Relaxed structures from a DFT study of O on Si's site at the triple Shockley stacking fault (5,3) on (0001) in SiC (P63mc); 4H polytype

They can include metastable forms, forms that only their symmetry keeps from distorting, and reference structures, such as a clean host or a free molecule. Many lattices were held, and may come from another functional. Learned potentials proposed many of the starting structures, and made any amorphous part.

A periodic cell with the fault and a point defect at one site (144 C, 1 O and 143 Si atoms), relaxed in r2SCAN:
288
Lattice="9.2277 -5.3276 0 0 10.6552 0 -1.538 -0.8879 30.1988" pbc="T T T"
Si 7.69 -2.669 0.009
Si 3.076 -0.005 0.009
Si 6.152 -0.005 0.009
Si 1.538 2.659 0.009
Si 4.614 2.659 0.009
Si 7.69 2.659 0.01
Si 0 5.323 0.009
Si 3.076 5.323 0.009
Si 6.152 5.322 0.009
Si 1.538 7.986 0.01
Si 4.614 7.986 0.01
Si 0 10.65 0.009
C 4.613 -2.674 1.903
C 7.69 -2.674 1.902
C 0 -0.01 1.902
C 3.076 -0.01 1.902
C 6.152 -0.01 1.902
C 1.538 2.654 1.902
C 4.614 2.654 1.902
C 7.691 2.653 1.903
C 0.001 5.317 1.902
C 3.075 5.317 1.902
C 6.151 5.317 1.902
C 1.538 7.981 1.903
Si 6.152 -3.563 2.527
Si 1.538 -0.898 2.528
Si 4.614 -0.899 2.528
Si 7.691 -0.899 2.528
Si 0 1.765 2.528
Si 3.076 1.765 2.528
Si 6.152 1.764 2.527
Si 1.538 4.428 2.529
Si 4.613 4.429 2.528
Si 7.69 4.429 2.528
Si 0.001 7.092 2.529
Si 3.075 7.092 2.529
C 6.152 -3.568 4.413
C 1.538 -0.903 4.414
C 4.614 -0.903 4.414
C 7.691 -0.904 4.415
C 0 1.761 4.415
C 3.075 1.761 4.415
C 6.151 1.76 4.413
C 1.538 4.423 4.417
C 4.612 4.424 4.415
C 7.689 4.424 4.414
C 0.001 7.086 4.417
C 3.074 7.086 4.417
Si 7.691 -4.455 5.047
Si 3.075 -1.794 5.045
Si 6.153 -1.793 5.044
Si 1.538 0.872 5.047
Si 4.612 0.872 5.047
Si 7.689 0.872 5.047
Si 6.15 3.535 5.044
Si 4.614 6.199 5.047
Si 0 8.861 5.045
Si 0.001 3.535 5.051
Si 3.074 3.535 5.051
Si 1.538 6.194 5.054
C 7.693 -4.46 6.94
C 3.076 -1.8 6.935
C 6.155 -1.798 6.934
C 1.538 0.867 6.941
C 4.61 0.868 6.94
C 7.688 0.867 6.94
C 0.001 3.53 6.946
C 3.074 3.53 6.946
C 6.147 3.53 6.934
C 4.615 6.195 6.94
C 0 8.855 6.935
C 1.538 6.184 6.954
Si 6.154 -3.572 7.564
Si 1.538 -0.912 7.559
Si 4.616 -0.912 7.555
Si 7.69 -0.908 7.566
Si 0.003 1.755 7.572
Si 3.072 1.755 7.572
Si 6.148 1.755 7.564
Si 1.537 4.403 7.59
Si 4.613 4.419 7.566
Si 7.687 4.416 7.555
Si -0.001 7.08 7.567
Si 3.076 7.08 7.567
C 1.538 -0.914 9.44
C 4.622 -0.918 9.435
C 7.681 4.409 9.435
C 6.156 -3.574 9.451
C 7.691 -0.91 9.453
C 0 1.748 9.464
C 3.075 1.749 9.464
C 6.147 1.754 9.451
C 1.537 4.385 9.5
C 4.612 4.418 9.453
C 0 7.076 9.453
C 3.075 7.076 9.453
Si 4.616 -2.687 10.075
Si 7.69 -2.683 10.084
Si 0.003 -0.028 10.067
Si 3.072 -0.028 10.067
Si 6.149 -0.022 10.077
Si 1.537 2.584 10.143
Si 4.612 2.644 10.084
Si 7.687 2.641 10.075
Si -0.001 5.301 10.088
Si 3.076 5.301 10.088
Si 6.153 5.306 10.077
Si 1.537 7.969 10.075
C -0.169 -0.108 11.89
C 3.244 -0.108 11.89
C 4.619 -2.688 11.961
C 7.687 -2.67 11.972
C 6.163 -0.011 11.964
C 7.684 2.639 11.961
C 4.616 2.658 11.972
C 0.003 5.312 11.972
C 3.071 5.312 11.972
C 6.14 5.317 11.964
C 1.538 7.972 11.962
C 1.537 2.635 12.106
Si 7.685 -4.442 12.591
Si 3.07 -1.79 12.581
Si 6.146 -1.781 12.59
Si 4.617 0.886 12.591
Si 7.691 0.877 12.593
Si 6.157 3.547 12.59
Si -0.025 3.553 12.627
Si 3.101 3.553 12.627
Si 1.537 6.207 12.593
Si 4.612 6.205 12.593
Si 0.005 8.865 12.581
O 1.537 1.204 12.824
C 1.537 1.023 14.413
C 7.687 -4.419 14.477
C 3.074 -1.754 14.463
C 6.147 -1.756 14.479
C 4.616 0.909 14.477
C 7.688 0.91 14.48
C -0.018 3.591 14.498
C 3.093 3.591 14.498
C 6.156 3.572 14.479
C 1.537 6.233 14.478
C 4.614 6.238 14.48
C 0.001 8.901 14.463
Si 1.538 -0.834 15.02
Si 6.15 -3.53 15.103
Si 4.61 -0.867 15.098
Si 7.676 -0.857 15.114
Si -0.026 1.825 15.098
Si 3.101 1.825 15.098
Si 6.153 1.798 15.103
Si 1.538 4.465 15.111
Si 4.627 4.471 15.114
Si 7.693 4.461 15.098
Si 0.002 7.127 15.1
Si 3.073 7.127 15.1
C 1.538 -0.836 16.938
C 6.152 -3.53 16.99
C 4.612 -0.866 16.986
C 7.685 -0.862 16.996
C 0 1.801 16.984
C 3.075 1.801 16.983
C 6.151 1.798 16.99
C 1.538 4.464 16.994
C 4.618 4.466 16.996
C 7.691 4.462 16.985
C 0 7.129 16.985
C 3.075 7.129 16.985
Si 4.614 -2.641 17.619
Si 7.687 -2.639 17.621
Si 0.001 0.026 17.607
Si 3.075 0.026 17.607
Si 6.148 0.023 17.623
Si 1.538 2.687 17.618
Si 4.616 2.688 17.621
Si 7.69 2.687 17.618
Si -0.001 5.353 17.622
Si 3.076 5.353 17.622
Si 6.155 5.351 17.623
Si 1.538 8.029 17.596
C 4.615 -2.645 19.511
C 7.691 -2.645 19.513
C 0.002 0.019 19.504
C 3.074 0.019 19.504
C 6.15 0.019 19.514
C 1.538 2.682 19.511
C 4.613 2.682 19.513
C 7.689 2.682 19.511
C 0 5.348 19.513
C 3.076 5.348 19.513
C 6.154 5.346 19.514
C 1.538 8.018 19.496
Si 6.152 -3.534 20.138
Si 1.538 -0.868 20.133
Si 4.612 -0.87 20.136
Si 7.69 -0.869 20.138
Si 0.001 1.793 20.135
Si 3.075 1.793 20.135
Si 6.152 1.794 20.138
Si 1.538 4.458 20.137
Si 4.614 4.458 20.138
Si 7.692 4.458 20.135
Si 0.002 7.125 20.132
Si 3.074 7.125 20.132
C 6.152 -3.538 22.024
C 1.538 -0.874 22.021
C 4.613 -0.874 22.023
C 7.69 -0.874 22.024
C 0 1.789 22.023
C 3.076 1.789 22.023
C 6.152 1.79 22.024
C 1.538 4.453 22.024
C 4.614 4.453 22.024
C 7.691 4.454 22.023
C 0.002 7.118 22.021
C 3.074 7.118 22.02
Si 1.538 6.228 22.65
Si 4.613 6.229 22.65
Si 7.69 -4.427 22.651
Si 3.075 -1.763 22.65
Si 6.152 -1.763 22.651
Si 1.538 0.9 22.651
Si 4.614 0.901 22.651
Si 7.691 0.901 22.65
Si 0 3.564 22.651
Si 3.076 3.564 22.651
Si 6.153 3.565 22.651
Si 0.001 8.892 22.65
C 7.69 -4.432 24.538
C 3.076 -1.768 24.538
C 6.152 -1.768 24.538
C 1.538 0.896 24.538
C 4.614 0.896 24.538
C 7.691 0.896 24.537
C 0 3.559 24.538
C 3.076 3.559 24.538
C 6.152 3.56 24.538
C 1.538 6.224 24.537
C 4.613 6.224 24.537
C 0.001 8.887 24.537
Si 4.614 -2.657 25.17
Si 7.69 -2.657 25.17
Si 0 0.007 25.17
Si 3.076 0.007 25.17
Si 6.152 0.007 25.17
Si 1.538 2.671 25.17
Si 4.614 2.671 25.17
Si 7.69 2.671 25.17
Si 0.001 5.335 25.17
Si 3.076 5.335 25.17
Si 6.152 5.335 25.17
Si 1.538 7.998 25.17
C 4.614 -2.662 27.063
C 7.69 -2.662 27.063
C 0 0.002 27.063
C 3.076 0.002 27.063
C 6.152 0.002 27.063
C 1.538 2.665 27.063
C 4.614 2.666 27.063
C 7.69 2.666 27.063
C 0 5.33 27.063
C 3.076 5.329 27.063
C 6.152 5.33 27.063
C 1.538 7.993 27.063
Si 7.69 -4.439 27.689
Si 3.076 -1.775 27.689
Si 6.152 -1.775 27.689
Si 1.538 0.889 27.689
Si 4.614 0.889 27.689
Si 7.69 0.889 27.689
Si 0 3.553 27.689
Si 3.076 3.553 27.689
Si 6.152 3.553 27.689
Si 1.538 6.217 27.689
Si 4.614 6.217 27.689
Si 0 8.88 27.689
C 7.69 -4.444 29.575
C 3.076 -1.78 29.576
C 6.152 -1.78 29.575
C 1.538 0.884 29.575
C 4.614 0.884 29.575
C 7.69 0.884 29.575
C 0 3.548 29.575
C 3.076 3.548 29.575
C 6.152 3.548 29.575
C 1.538 6.212 29.575
C 4.614 6.212 29.575
C 0 8.875 29.575

A periodic cell with the fault and a point defect at one site (144 C, 1 O and 143 Si atoms), relaxed in r2SCAN:
288
Lattice="9.2277 -5.3276 0 0 10.6552 0 -1.538 -0.8879 30.1988" pbc="T T T"
Si 4.614 -2.664 0.006
Si 7.69 -2.664 0.005
Si 0.001 -0.001 0.006
Si 3.076 -0.001 0.006
Si 6.152 0 0.006
Si 1.539 2.663 0.006
Si 4.614 2.663 0.006
Si 7.69 2.663 0.006
Si 0.001 5.327 0.006
Si 3.077 5.327 0.006
Si 6.152 5.327 0.006
Si 1.538 7.991 0.006
C 4.614 -2.664 1.898
C 7.69 -2.663 1.897
C 0.001 0 1.898
C 3.077 0 1.898
C 6.152 0.001 1.898
C 1.539 2.664 1.898
C 4.614 2.664 1.899
C 7.691 2.663 1.898
C 0.001 5.328 1.898
C 3.077 5.328 1.899
C 6.153 5.327 1.898
C 1.539 7.991 1.898
Si 6.152 -3.552 2.521
Si 1.539 -0.888 2.522
Si 4.614 -0.888 2.522
Si 7.69 -0.887 2.521
Si 0 1.776 2.521
Si 3.077 1.776 2.522
Si 6.152 1.776 2.522
Si 1.539 4.44 2.522
Si 4.615 4.44 2.523
Si 7.69 4.439 2.522
Si 0.001 7.103 2.523
Si 3.076 7.103 2.523
C 6.151 -3.552 4.406
C 1.539 -0.888 4.408
C 4.614 -0.888 4.409
C 7.69 -0.886 4.406
C 0 1.777 4.407
C 3.077 1.776 4.408
C 6.152 1.777 4.409
C 1.539 4.44 4.408
C 4.614 4.44 4.409
C 7.69 4.438 4.407
C 0.001 7.104 4.41
C 3.076 7.103 4.409
Si 7.688 -4.441 5.034
Si 3.077 -1.776 5.04
Si 6.153 -1.776 5.037
Si 1.539 0.888 5.036
Si 4.615 0.889 5.04
Si 7.69 0.889 5.041
Si 0 3.554 5.035
Si 3.077 3.552 5.04
Si 6.152 3.552 5.041
Si 1.538 6.216 5.041
Si 4.613 6.216 5.041
Si 0.001 8.88 5.04
C 7.685 -4.44 6.924
C 3.077 -1.776 6.933
C 6.155 -1.777 6.928
C 1.537 0.889 6.927
C 4.615 0.888 6.933
C 7.689 0.891 6.934
C -0.001 3.557 6.924
C 3.076 3.552 6.933
C 6.152 3.553 6.935
C 1.538 6.215 6.935
C 4.612 6.216 6.934
C 0.001 8.88 6.933
Si -0.006 1.78 7.535
Si 6.15 -3.552 7.555
Si 1.539 -0.886 7.554
Si 4.618 -0.89 7.553
Si 7.69 -0.885 7.556
Si 3.076 1.775 7.554
Si 6.152 1.778 7.562
Si 1.537 4.439 7.555
Si 4.614 4.44 7.56
Si 7.691 4.442 7.555
Si 0 7.105 7.56
Si 3.075 7.103 7.562
C 6.148 -3.552 9.443
C 1.538 -0.883 9.441
C 4.623 -0.891 9.435
C 7.689 -0.883 9.443
C -0.015 1.785 9.411
C 3.072 1.775 9.441
C 1.534 4.434 9.446
C 4.613 4.439 9.448
C 7.693 4.447 9.446
C 0.001 7.106 9.448
C 6.153 1.782 9.451
C 3.072 7.1 9.452
Si 0.006 0.025 10.038
Si 1.519 2.646 10.038
Si 4.611 -2.664 10.076
Si 7.679 -2.657 10.066
Si 3.077 0.001 10.067
Si 6.152 0.005 10.076
Si 4.61 2.663 10.076
Si 7.696 2.674 10.076
Si -0.001 5.328 10.073
Si 3.07 5.318 10.076
Si 6.151 5.33 10.073
Si 1.538 7.997 10.076
C 3.245 -0.097 11.897
C 0.018 0.131 11.923
C 1.433 2.583 11.923
C 4.61 -2.686 11.965
C 7.659 -2.646 11.956
C 6.17 0.015 11.965
C 4.611 2.658 11.965
C 7.718 2.712 11.964
C 0.004 5.326 11.961
C 3.048 5.28 11.964
C 6.155 5.326 11.961
C 1.542 7.998 11.965
O 1.266 1.043 12.361
Si 7.67 -4.402 12.596
Si 3.074 -1.782 12.604
Si 6.134 -1.765 12.592
Si 4.619 0.893 12.604
Si 7.707 0.912 12.593
Si -0.043 3.549 12.595
Si 3.042 3.473 12.599
Si 6.154 3.557 12.593
Si 1.534 6.212 12.593
Si 4.602 6.189 12.593
Si 0.052 8.948 12.599
C 7.685 -4.433 14.476
C 3.078 -1.784 14.486
C 6.145 -1.772 14.479
C 4.622 0.89 14.487
C 7.695 0.896 14.478
C 3.067 3.539 14.478
C -0.009 3.552 14.476
C 6.153 3.553 14.478
C 1.538 6.213 14.478
C 4.609 6.207 14.478
C 0.008 8.893 14.478
C 1.54 0.886 14.691
Si 6.145 -3.55 15.105
Si 1.547 -0.893 15.112
Si 4.61 -0.886 15.11
Si 7.684 -0.884 15.105
Si -0.006 1.779 15.109
Si 3.084 1.77 15.112
Si 6.156 1.779 15.109
Si 1.532 4.435 15.103
Si 4.61 4.432 15.102
Si 7.691 4.446 15.104
Si 0.004 7.11 15.102
Si 3.075 7.099 15.109
C 6.148 -3.551 16.992
C 1.54 -0.899 17.011
C 4.612 -0.888 16.996
C 7.686 -0.886 16.991
C -0.011 1.781 17.007
C 3.086 1.778 17.011
C 6.155 1.778 16.995
C 1.536 4.436 16.99
C 4.612 4.436 16.991
C 7.69 4.442 16.99
C 0.001 7.104 16.99
C 3.075 7.098 16.995
Si 4.611 -2.665 17.626
Si 7.683 -2.661 17.63
Si 0.002 0.001 17.626
Si 3.075 0 17.63
Si 6.15 0.002 17.625
Si 1.537 2.66 17.625
Si 4.619 2.664 17.632
Si 7.692 2.665 17.624
Si -0.002 5.327 17.621
Si 3.075 5.323 17.624
Si 6.151 5.328 17.622
Si 1.539 7.985 17.632
C 4.612 -2.665 19.518
C 7.686 -2.662 19.521
C -0.001 -0.001 19.519
C 3.076 -0.001 19.522
C 6.151 0 19.518
C 1.537 2.663 19.519
C 4.617 2.664 19.523
C 7.692 2.664 19.517
C -0.001 5.326 19.515
C 3.076 5.325 19.517
C 6.151 5.327 19.515
C 1.538 7.986 19.523
Si 6.15 -3.553 20.143
Si 1.537 -0.89 20.142
Si 4.613 -0.889 20.143
Si 7.688 -0.887 20.143
Si -0.002 1.775 20.141
Si 3.076 1.776 20.142
Si 6.154 1.776 20.143
Si 1.537 4.438 20.142
Si 4.614 4.439 20.143
Si 7.689 4.439 20.142
Si 0 7.101 20.143
Si 3.076 7.1 20.144
C 6.151 -3.553 22.03
C 1.538 -0.889 22.029
C 4.614 -0.889 22.03
C 7.69 -0.889 22.03
C -0.001 1.775 22.028
C 3.076 1.775 22.029
C 6.153 1.774 22.03
C 1.538 4.439 22.029
C 4.614 4.439 22.03
C 7.689 4.439 22.029
C -0.001 7.102 22.029
C 3.076 7.102 22.03
Si 7.69 -4.441 22.655
Si 3.076 -1.777 22.655
Si 6.152 -1.777 22.655
Si 1.538 0.887 22.654
Si 4.614 0.887 22.655
Si 7.69 0.887 22.656
Si 0 3.55 22.655
Si 3.076 3.551 22.655
Si 6.152 3.551 22.655
Si 1.538 6.214 22.655
Si 4.614 6.214 22.656
Si 0 8.878 22.655
C 7.689 -4.441 24.542
C 3.076 -1.777 24.542
C 6.152 -1.777 24.542
C 1.538 0.887 24.541
C 4.614 0.887 24.541
C 7.69 0.887 24.542
C 0 3.551 24.541
C 3.075 3.551 24.542
C 6.151 3.55 24.541
C 1.538 6.214 24.541
C 4.613 6.214 24.542
C -0.001 8.878 24.541
Si 4.614 -2.665 25.172
Si 7.69 -2.665 25.172
Si 0 -0.001 25.172
Si 3.075 -0.001 25.171
Si 6.152 -0.001 25.172
Si 1.538 2.662 25.172
Si 4.613 2.663 25.172
Si 7.689 2.663 25.172
Si 0 5.326 25.172
Si 3.075 5.327 25.172
Si 6.151 5.326 25.172
Si 1.538 7.99 25.172
C 4.614 -2.664 27.065
C 7.69 -2.665 27.064
C 0 -0.001 27.064
C 3.076 -0.001 27.064
C 6.152 -0.001 27.064
C 1.538 2.663 27.064
C 4.614 2.663 27.064
C 7.689 2.663 27.065
C 0 5.327 27.065
C 3.076 5.327 27.064
C 6.152 5.327 27.064
C 1.538 7.991 27.064
Si 7.69 -4.441 27.688
Si 3.076 -1.777 27.688
Si 6.152 -1.777 27.688
Si 1.538 0.887 27.688
Si 4.614 0.887 27.688
Si 7.69 0.887 27.688
Si 0 3.551 27.688
Si 3.076 3.551 27.688
Si 6.151 3.551 27.688
Si 1.538 6.215 27.688
Si 4.614 6.215 27.688
Si 0 8.878 27.688
C 7.69 -4.44 29.574
C 3.076 -1.776 29.574
C 6.152 -1.776 29.574
C 1.539 0.887 29.574
C 4.614 0.888 29.574
C 7.69 0.887 29.574
C 0.001 3.551 29.574
C 3.076 3.551 29.574
C 6.152 3.551 29.574
C 1.538 6.215 29.574
C 4.614 6.215 29.574
C 0.001 8.879 29.574

A periodic cell with the fault and a point defect at one site (144 C, 1 O and 143 Si atoms), relaxed in r2SCAN:
288
Lattice="9.2277 -5.3276 0 0 10.6552 0 -1.538 -0.8879 30.1988" pbc="T T T"
Si 7.689 -2.677 0.005
Si 3.076 -0.012 0.005
Si 6.153 -0.012 0.006
Si 1.539 2.651 0.006
Si 4.614 2.651 0.005
Si 7.69 2.651 0.006
Si 0.001 5.314 0.006
Si 3.077 5.314 0.005
Si 6.152 5.314 0.005
Si 1.54 7.978 0.005
Si 4.615 7.979 0.005
Si 0 10.642 0.006
C 4.615 -2.672 1.898
C 7.69 -2.672 1.897
C 0 -0.008 1.898
C 3.077 -0.008 1.898
C 6.153 -0.008 1.898
C 1.539 2.656 1.898
C 4.615 2.656 1.898
C 7.691 2.656 1.898
C 0.001 5.319 1.898
C 3.077 5.32 1.898
C 6.152 5.32 1.898
C 1.539 7.983 1.897
Si 6.152 -3.559 2.524
Si 1.539 -0.895 2.524
Si 4.615 -0.895 2.524
Si 7.69 -0.895 2.524
Si 0.001 1.768 2.524
Si 3.077 1.769 2.524
Si 6.153 1.769 2.524
Si 1.539 4.432 2.524
Si 4.615 4.433 2.524
Si 7.69 4.432 2.524
Si 0.001 7.096 2.524
Si 3.077 7.096 2.524
C 6.153 -3.554 4.411
C 1.539 -0.89 4.411
C 4.615 -0.89 4.41
C 7.691 -0.891 4.411
C 0.001 1.774 4.41
C 3.077 1.774 4.411
C 6.153 1.774 4.411
C 1.539 4.437 4.411
C 4.615 4.437 4.411
C 7.691 4.437 4.411
C 0.001 7.101 4.41
C 3.077 7.101 4.411
Si 7.691 -4.441 5.044
Si 3.077 -1.777 5.044
Si 6.153 -1.777 5.044
Si 1.539 0.887 5.044
Si 4.615 0.887 5.044
Si 7.691 0.886 5.043
Si 0.001 3.55 5.044
Si 3.077 3.55 5.044
Si 6.153 3.55 5.044
Si 1.539 6.214 5.044
Si 4.615 6.214 5.044
Si 0.001 8.878 5.043
C 7.69 -4.436 6.936
C 3.077 -1.772 6.936
C 6.153 -1.772 6.936
C 1.539 0.892 6.937
C 4.615 0.891 6.937
C 7.691 0.891 6.936
C 0.001 3.555 6.936
C 3.077 3.555 6.936
C 6.153 3.555 6.937
C 1.539 6.219 6.936
C 4.615 6.219 6.936
C 0.001 8.883 6.936
Si 6.152 -3.548 7.563
Si 1.539 -0.884 7.563
Si 4.615 -0.884 7.563
Si 7.691 -0.884 7.563
Si 0 1.78 7.563
Si 3.077 1.78 7.563
Si 6.153 1.78 7.563
Si 1.539 4.444 7.562
Si 4.615 4.444 7.562
Si 7.691 4.444 7.563
Si 0.001 7.108 7.563
Si 3.077 7.108 7.563
C 6.152 -3.543 9.45
C 1.539 -0.879 9.45
C 4.615 -0.879 9.45
C 7.69 -0.879 9.45
C 3.077 1.784 9.45
C 1.539 4.448 9.449
C 4.615 4.448 9.449
C 7.691 4.448 9.45
C 0.002 7.112 9.45
C 0 1.784 9.45
C 6.154 1.784 9.45
C 3.077 7.112 9.45
Si 4.614 -2.654 10.079
Si 7.689 -2.654 10.079
Si 0.001 0.009 10.079
Si 3.077 0.009 10.078
Si 6.153 0.009 10.079
Si 1.538 2.673 10.078
Si 4.615 2.673 10.078
Si 7.692 2.673 10.079
Si 0.001 5.336 10.077
Si 3.077 5.337 10.077
Si 6.152 5.337 10.077
Si 1.539 8.002 10.079
C 4.613 -2.649 11.967
C 7.687 -2.649 11.968
C 0 0.014 11.967
C 3.076 0.014 11.966
C 6.152 0.014 11.967
C 1.538 2.676 11.965
C 4.615 2.676 11.965
C 7.693 2.678 11.968
C 0.002 5.341 11.963
C 3.076 5.34 11.964
C 6.151 5.341 11.963
C 1.54 8.007 11.967
Si 7.688 -4.426 12.592
Si 3.076 -1.76 12.597
Si 6.149 -1.759 12.598
Si 1.539 0.902 12.595
Si 4.614 0.902 12.595
Si 7.692 0.902 12.592
Si -0.001 3.566 12.592
Si 3.076 3.564 12.591
Si 6.153 3.566 12.592
Si 1.539 6.231 12.59
Si 4.614 6.23 12.591
Si 0.004 8.896 12.598
C 7.686 -4.423 14.478
C 3.076 -1.755 14.488
C 6.146 -1.753 14.49
C 1.539 0.906 14.484
C 4.613 0.906 14.484
C 7.694 0.905 14.478
C -0.001 3.568 14.478
C 3.076 3.568 14.477
C 6.153 3.568 14.478
C 1.539 6.235 14.476
C 4.613 6.235 14.476
C 0.006 8.902 14.49
Si 6.149 -3.532 15.108
Si 1.546 -0.863 15.125
Si 4.607 -0.863 15.125
Si 7.691 -0.87 15.109
Si -0.003 1.791 15.104
Si 3.076 1.795 15.108
Si 6.155 1.791 15.104
Si 1.539 4.46 15.1
Si 4.613 4.46 15.1
Si 7.689 4.458 15.109
Si 0.003 7.123 15.108
Si 3.076 7.123 15.107
C 6.148 -3.528 16.993
C 1.553 -0.854 17.027
C 4.599 -0.854 17.027
C 7.692 -0.87 16.995
C -0.004 1.788 16.984
C 3.076 1.81 17.01
C 6.156 1.788 16.984
C 1.54 4.468 16.979
C 4.612 4.468 16.979
C 7.688 4.458 16.995
C 0.004 7.127 16.993
C 3.076 7.127 16.994
Si 4.61 -2.64 17.629
Si 7.691 -2.648 17.624
Si -0.002 0.019 17.63
Si 6.154 0.019 17.63
Si 1.53 2.694 17.619
Si 4.622 2.694 17.619
Si 7.688 2.68 17.624
Si 0.004 5.348 17.621
Si 3.076 5.348 17.616
Si 6.148 5.348 17.621
Si 1.542 8.015 17.629
Si 3.076 0.071 17.689
C 1.363 2.77 19.447
C 4.79 2.771 19.447
C 7.675 -2.654 19.516
C 4.605 -2.644 19.521
C -0.006 0.006 19.524
C 6.158 0.007 19.523
C 7.705 2.673 19.517
C 3.076 5.348 19.508
C -0.001 5.355 19.513
C 6.153 5.354 19.513
C 1.547 8.011 19.521
C 3.076 0.043 19.66
Si 6.146 -3.538 20.141
Si 7.699 -0.883 20.138
Si -0.011 1.776 20.143
Si 6.163 1.777 20.143
Si 7.681 4.445 20.138
Si 1.544 4.455 20.132
Si 4.608 4.456 20.132
Si 0.007 7.117 20.141
Si 3.076 7.114 20.14
Si 1.512 -0.884 20.174
Si 4.64 -0.884 20.174
O 3.076 1.475 20.367
C 6.151 -3.572 22.028
C 1.521 -0.925 22.046
C 4.631 -0.925 22.046
C 7.695 -0.906 22.027
C 3.076 1.648 21.956
C -0.004 1.757 22.027
C 6.156 1.757 22.028
C 1.539 4.419 22.013
C 4.612 4.419 22.013
C 7.685 4.421 22.027
C 0.001 7.083 22.029
C 3.076 7.087 22.027
Si 1.512 0.841 22.646
Si 4.64 0.841 22.646
Si 0.004 3.532 22.648
Si 3.076 3.502 22.571
Si 6.148 3.532 22.648
Si 1.541 6.194 22.649
Si 4.612 6.194 22.649
Si 7.686 -4.461 22.653
Si 3.076 -1.8 22.659
Si 6.165 -1.805 22.662
Si 7.694 0.867 22.653
Si -0.013 8.85 22.662
C 7.69 -4.461 24.539
C 3.076 -1.799 24.542
C 6.156 -1.8 24.545
C 1.54 0.865 24.531
C 4.613 0.865 24.531
C 7.69 0.867 24.539
C 0.002 3.531 24.535
C 3.076 3.502 24.488
C 6.151 3.531 24.535
C 1.539 6.191 24.534
C 4.614 6.191 24.534
C -0.004 8.855 24.545
Si 3.076 5.292 25.146
Si 4.614 -2.688 25.171
Si 7.693 -2.686 25.172
Si -0.002 -0.023 25.17
Si 3.076 -0.022 25.167
Si 6.154 -0.023 25.17
Si 1.539 2.64 25.157
Si 4.613 2.64 25.157
Si 7.687 2.642 25.172
Si 0 5.306 25.168
Si 6.152 5.306 25.168
Si 1.538 7.967 25.171
C 3.076 5.301 27.046
C 4.614 -2.684 27.062
C 7.692 -2.682 27.063
C 0.002 -0.018 27.061
C 3.076 -0.018 27.059
C 6.151 -0.018 27.061
C 1.54 2.645 27.053
C 4.613 2.645 27.053
C 7.688 2.646 27.063
C 0 5.309 27.06
C 6.153 5.309 27.06
C 1.539 7.971 27.062
Si 7.691 -4.457 27.687
Si 3.076 -1.794 27.686
Si 6.152 -1.794 27.686
Si 1.539 0.871 27.684
Si 4.614 0.871 27.684
Si 7.69 0.87 27.687
Si 0.002 3.534 27.685
Si 3.076 3.531 27.682
Si 6.15 3.534 27.685
Si 1.54 6.194 27.681
Si 4.613 6.194 27.681
Si 0 8.861 27.686
C 7.69 -4.454 29.573
C 3.076 -1.789 29.572
C 6.152 -1.79 29.572
C 1.539 0.875 29.571
C 4.614 0.875 29.571
C 7.69 0.874 29.572
C 0.002 3.538 29.571
C 3.076 3.538 29.569
C 6.151 3.538 29.571
C 1.54 6.201 29.569
C 4.613 6.201 29.569
C 0.001 8.866 29.572
